MgMn3GeSe2 (P4/nmm) by HSE06 -> theoretical energy band gap 1.1 eV
Ga₃Ge₂ (No. 17) by r2SCAN -> theoretical energy band gap 0.0 eV
GaPt₂Se₅F (No. 8) by r2SCAN+rVV10 -> theoretical energy band gap 0.0 eV
Cs3SmSb2 (Ibam) by HSE06 (remark: 4f levels left out) -> theoretical energy band gap 1.4 eV
MoMn₃N₄ (No. 123) by r2SCAN -> theoretical energy band gap 0.0 eV
Ca₃N₂ (No. 12) by DD-RSH-CAM -> theoretical energy band gap 2.8 eV; vs observed: Ca3N2 (α, anti-bixbyite, Ia-3): band gap = 1.55 eV
WIrAu₂Se₆ (No. 1) by r2SCAN+rVV10 -> theoretical energy band gap 0.0 eV
CsClO4 (P4/n) by HSE06 -> theoretical energy band gap 7.8 eV